formula; case; functional; remark; result
bare Ru(0001) surface; "(1-ethyl-1,4-cyclohexadiene)(ethylbenzene)ruthenium adsorbed on a full inhibitor layer of pyridine (bound by pyridine → pyridine*; 2.5 per nm²), less one molecule per cell,, supercell area of 1.57 nm²"; transition-state theory on optB88-vdW//r2SCAN+rVV10; "not checked against measurements; with estimated vibrations"; "Arrhenius Ea for molecular desorption at 250 °C 1.36 eV; log10 of the molecular desorption rate constant in s⁻¹ at 150 °C 2.3; log10 of the molecular desorption rate constant in s⁻¹ at 250 °C 5.5; log10 of the molecular desorption rate constant in s⁻¹ at 350 °C 7.6"
OH-terminated amorphous HfO2 (6.7 OH nm⁻²); "(cyclopentadienyl)tris(dimethylamido)hafnium adsorbed on a full inhibitor layer of ethanethiol (bound by EtSH + OH* → C2H5S* + H2O; 3.3 per nm²), less one molecule per cell,, supercell area of 1.19 nm²"; transition-state theory on r2SCAN+rVV10; "not checked against measurements; one patch of a glass that a learned potential made; with estimated vibrations"; "Arrhenius Ea for molecular desorption at 250 °C 1.10 eV; base-10 logarithm of the Arrhenius A factor for non-dissociative desorption in s⁻¹ at 250 °C 19.1; log10 of the molecular desorption rate constant in s⁻¹ at 150 °C 6.0; log10 of the molecular desorption rate constant in s⁻¹ at 250 °C 8.5; log10 of the molecular desorption rate constant in s⁻¹ at 350 °C 10.2"
amorphous MoO3 with 4.1 × 10¹⁴ OH/cm² (model of Mo native oxide); HfCl4 adsorbed, supercell area of 1.46 nm²; transition-state theory on r2SCAN+rVV10; "not checked against measurements; one patch of a glass that a learned potential made"; "Arrhenius Ea for molecular desorption at 250 °C 1.03 eV; base-10 logarithm of the Arrhenius A factor for non-dissociative desorption in s⁻¹ at 250 °C 17.3; log10 of the molecular desorption rate constant in s⁻¹ at 150 °C 5.0; log10 of the molecular desorption rate constant in s⁻¹ at 250 °C 7.4; log10 of the molecular desorption rate constant in s⁻¹ at 350 °C 8.9; log10 of the molecular desorption rate constant in s⁻¹ at 450 °C 10.1"
model native oxide of Cu: Cu2O(100), bridging OH coverage 5.6 per nm²; tricarbonyl(1,3-cyclohexadiene)ruthenium adsorbed, supercell area of 1.43 nm²; transition-state theory on r2SCAN+rVV10; not checked against measurements; "Arrhenius Ea for molecular desorption at 250 °C 0.68 eV; base-10 logarithm of the Arrhenius A factor for non-dissociative desorption in s⁻¹ at 250 °C 17.7; log10 of the molecular desorption rate constant in s⁻¹ at 150 °C 9.6; log10 of the molecular desorption rate constant in s⁻¹ at 250 °C 11.2; log10 of the molecular desorption rate constant in s⁻¹ at 350 °C 12.2; log10 of the molecular desorption rate constant in s⁻¹ at 450 °C 12.9"
amorphous SiO2 with 4.1 OH per nm²; "tris(acetylacetonato)ruthenium adsorbed on a full inhibitor layer of (dimethylamino)trimethylsilane (bound by SiMe3(NMe2) + H* → SiC3H9* + C2H7N; 2.8 per nm²), less one molecule per cell,, 1.45 nm² cell"; transition-state theory on HSE06-D3(BJ)//r2SCAN+rVV10; "not checked against measurements; crowded by its periodic images; one patch of a glass that a learned potential made; the slab has a lower form; with estimated vibrations"; "Arrhenius Ea for molecular desorption at 250 °C 0.84 eV; log10 of the molecular desorption rate constant in s⁻¹ at 150 °C 9.3; log10 of the molecular desorption rate constant in s⁻¹ at 250 °C 11.2; log10 of the molecular desorption rate constant in s⁻¹ at 350 °C 12.5"
pristine TiN(100); "MoCl5 adsorbed on a full inhibitor layer of butyltrihydroxysilane (bound by Si(nBu)(OH)3 → SiC4H11O3* + ½ H2; 5.6 per nm²), supercell area of 1.78 nm²"; transition-state theory on rev-vdW-DF2//r2SCAN+rVV10; "not checked against measurements; its electronic state is in doubt; the adsorbed precursor is ionized, so this holds only at about one per cell; with estimated vibrations"; "Arrhenius Ea for molecular desorption at 400 °C 0.59 eV; log10 of the molecular desorption rate constant in s⁻¹ at 250 °C 11.1; log10 of the molecular desorption rate constant in s⁻¹ at 400 °C 12.4; log10 of the molecular desorption rate constant in s⁻¹ at 550 °C 13.2"
amorphous Si3N4 with 4.3 NH2 and 4.3 NH per nm²; "bis(ethylcyclopentadienyl)ruthenium adsorbed on a full inhibitor layer of 2,2,6,6-tetramethyl-3,5-heptanedione (enol) (bound by Hthd + NH2* → C11H19O2* + NH3; 1.7 per nm²), less one molecule per cell,, 1.16 nm² cell"; transition-state theory on optB88-vdW//r2SCAN+rVV10; "not checked against measurements; crowded by its periodic images; one patch of a glass that a learned potential made; the reference layer relaxed to a lower form; the slab has a lower form; with estimated vibrations"; "Arrhenius Ea for molecular desorption at 250 °C 1.24 eV; log10 of the molecular desorption rate constant in s⁻¹ at 150 °C 3.5; log10 of the molecular desorption rate constant in s⁻¹ at 250 °C 6.3; log10 of the molecular desorption rate constant in s⁻¹ at 350 °C 8.2"
hydroxylated monoclinic ZrO2(-111), with 4.5 bridging OH per nm²; "tetrakis(dimethylamido)hafnium adsorbed on a full inhibitor layer of butanal (bound by butanal + H* → C4H9O*; 3.0 per nm²), less one molecule per cell,, 1.33 nm² cell"; transition-state theory on optB88-vdW//r2SCAN+rVV10; "not checked against measurements; with estimated vibrations"; "Arrhenius Ea for molecular desorption at 250 °C 1.91 eV; log10 of the molecular desorption rate constant in s⁻¹ at 150 °C 2.4; log10 of the molecular desorption rate constant in s⁻¹ at 250 °C 6.7; log10 of the molecular desorption rate constant in s⁻¹ at 350 °C 9.7"
OH-terminated amorphous InGaZnO4 (6.9 OH nm⁻²); butanethiol adsorbed, supercell area of 1.16 nm²; transition-state theory on r2SCAN+rVV10; "not checked against measurements; one patch of a glass that a learned potential made; the slab has a lower form"; "Arrhenius Ea for molecular desorption at 250 °C 0.90 eV; base-10 logarithm of the Arrhenius A factor for non-dissociative desorption in s⁻¹ at 250 °C 18.0; log10 of the molecular desorption rate constant in s⁻¹ at 150 °C 7.3; log10 of the molecular desorption rate constant in s⁻¹ at 250 °C 9.4; log10 of the molecular desorption rate constant in s⁻¹ at 350 °C 10.7; log10 of the molecular desorption rate constant in s⁻¹ at 450 °C 11.7"
bare Cu(111); "bis(cyclopentadienyl)ruthenium adsorbed on a full inhibitor layer of aniline (bound by aniline → C6H6N* + ½ H2; 5.4 per nm²), 1.48 nm² cell"; transition-state theory on optB88-vdW//r2SCAN+rVV10; "not checked against measurements; with estimated vibrations"; "Arrhenius Ea for molecular desorption at 250 °C 0.46 eV; log10 of the molecular desorption rate constant in s⁻¹ at 150 °C 10.8; log10 of the molecular desorption rate constant in s⁻¹ at 250 °C 11.9; log10 of the molecular desorption rate constant in s⁻¹ at 350 °C 12.6"
bare Mo(110) surface; aniline adsorbed, supercell area of 1.12 nm²; transition-state theory on rev-vdW-DF2//r2SCAN+rVV10; this method missed its lab check on desorption; "Arrhenius Ea for molecular desorption at 250 °C 3.17 eV; log10 of the molecular desorption rate constant in s⁻¹ at 150 °C -18.6; log10 of the molecular desorption rate constant in s⁻¹ at 250 °C -11.3; log10 of the molecular desorption rate constant in s⁻¹ at 350 °C -6.4; log10 of the molecular desorption rate constant in s⁻¹ at 450 °C -2.9"
bare C54-TiSi2(001); "tetrakis(dimethylamido)hafnium adsorbed on a full inhibitor layer of butanal (bound by butanal → C4H7O* + H*; 3.8 per nm²), less one molecule per cell,, 1.57 nm² cell"; transition-state theory on rev-vdW-DF2//r2SCAN+rVV10; "not checked against measurements; the inhibitors move aside, over an unknown barrier; the slab has a lower form; with estimated vibrations"; "Arrhenius Ea for molecular desorption at 250 °C 0.90 eV; log10 of the molecular desorption rate constant in s⁻¹ at 150 °C 8.4; log10 of the molecular desorption rate constant in s⁻¹ at 250 °C 10.5; log10 of the molecular desorption rate constant in s⁻¹ at 350 °C 11.8"
bare W(110) surface; iodoethane adsorbed, supercell area of 1.13 nm²; transition-state theory on rev-vdW-DF2//r2SCAN+rVV10; this method missed its lab check on desorption; "Arrhenius Ea for molecular desorption at 250 °C 1.25 eV; log10 of the molecular desorption rate constant in s⁻¹ at 150 °C 1.4; log10 of the molecular desorption rate constant in s⁻¹ at 250 °C 4.3; log10 of the molecular desorption rate constant in s⁻¹ at 350 °C 6.2; log10 of the molecular desorption rate constant in s⁻¹ at 450 °C 7.6"
clean p(2×2)-reconstructed Si0.5Ge0.5(100) surface with asymmetric dimers; BCl3 adsorbed, supercell area of 1.22 nm²; transition-state theory on HSE06-D3(BJ)//r2SCAN+rVV10; "not checked against measurements; one random arrangement of the alloy"; "Arrhenius Ea for molecular desorption at 250 °C 0.46 eV; log10 of the molecular desorption rate constant in s⁻¹ at 150 °C 9.9; log10 of the molecular desorption rate constant in s⁻¹ at 250 °C 10.9; log10 of the molecular desorption rate constant in s⁻¹ at 350 °C 11.6; log10 of the molecular desorption rate constant in s⁻¹ at 450 °C 12.1"
amorphous Al2O3 with 7.2 OH per nm²; "tricarbonyl(cycloheptatriene)molybdenum adsorbed on a full inhibitor layer of acetic acid (bound by AcOH + OH* → C2H3O2* + H2O; 5.4 per nm²), less one molecule per cell,, 1.11 nm² cell"; transition-state theory on optB88-vdW//r2SCAN+rVV10; "not checked against measurements; one patch of a glass that a learned potential made; the reference layer relaxed to a lower form; the slab has a lower form; with estimated vibrations"; "Arrhenius Ea for molecular desorption at 250 °C 0.95 eV; log10 of the molecular desorption rate constant in s⁻¹ at 150 °C 6.6; log10 of the molecular desorption rate constant in s⁻¹ at 250 °C 8.8; log10 of the molecular desorption rate constant in s⁻¹ at 350 °C 10.2"
Si(100)(2×1) saturated with one OH/H pair per dimer (all OH on one side of the row); "MoO2Cl2 adsorbed on a full inhibitor layer of (dimethylamino)trimethylsilane (bound by SiMe3(NMe2) + H* → SiC3H9* + C2H7N; 3.4 per nm²), less one molecule per cell,, supercell area of 1.18 nm²"; transition-state theory on HSE06-D3(BJ)//r2SCAN+rVV10; "not checked against measurements; with estimated vibrations"; "Arrhenius Ea for molecular desorption at 400 °C 0.91 eV; log10 of the molecular desorption rate constant in s⁻¹ at 250 °C 9.3; log10 of the molecular desorption rate constant in s⁻¹ at 400 °C 11.2; log10 of the molecular desorption rate constant in s⁻¹ at 550 °C 12.5"
bare Co(0001) surface; acetylacetone (enol) adsorbed, supercell area of 0.84 nm²; transition-state theory on rev-vdW-DF2//r2SCAN+rVV10; this method missed its lab check on desorption; "Arrhenius Ea for molecular desorption at 250 °C 0.96 eV; log10 of the molecular desorption rate constant in s⁻¹ at 150 °C 7.5; log10 of the molecular desorption rate constant in s⁻¹ at 250 °C 9.7; log10 of the molecular desorption rate constant in s⁻¹ at 350 °C 11.2; log10 of the molecular desorption rate constant in s⁻¹ at 450 °C 12.2"
hydroxylated wurtzite ZnO(0001) (5.6 bridging OH/nm²); RuO4 adsorbed, supercell area of 1.08 nm²; transition-state theory on optB88-vdW//r2SCAN+rVV10; "not checked against measurements; includes a rearrangement of the surface; the polar slab has an unscreened field"; "Arrhenius Ea for molecular desorption at 250 °C 0.96 eV; log10 of the molecular desorption rate constant in s⁻¹ at 150 °C 5.8; log10 of the molecular desorption rate constant in s⁻¹ at 250 °C 8.0; log10 of the molecular desorption rate constant in s⁻¹ at 350 °C 9.5; log10 of the molecular desorption rate constant in s⁻¹ at 450 °C 10.6"
amorphous Si2N2O with 1.7 NH2, 3.4 OH and 3.4 NH per nm²; B2H6 adsorbed, 1.18 nm² cell; transition-state theory on rev-vdW-DF2//r2SCAN+rVV10; "not checked against measurements; one patch of a glass that a learned potential made; the slab has a lower form"; "Arrhenius Ea for molecular desorption at 250 °C 0.23 eV; log10 of the molecular desorption rate constant in s⁻¹ at 150 °C 12.1; log10 of the molecular desorption rate constant in s⁻¹ at 250 °C 12.6; log10 of the molecular desorption rate constant in s⁻¹ at 350 °C 13.0"
a-WO3 with 4.1 OH/nm² (W native oxide model); "MoO2Cl2 adsorbed on a full inhibitor layer of acetic acid (bound by AcOH + OH* → C2H3O2* + H2O; 3.4 per nm²), supercell area of 1.46 nm²"; transition-state theory on ωB97M-V//r2SCAN+rVV10; "not checked against measurements; one patch of a glass that a learned potential made; with estimated vibrations"; "Arrhenius Ea for molecular desorption at 400 °C 0.85 eV; log10 of the molecular desorption rate constant in s⁻¹ at 250 °C 9.6; log10 of the molecular desorption rate constant in s⁻¹ at 400 °C 11.5; log10 of the molecular desorption rate constant in s⁻¹ at 550 °C 12.6"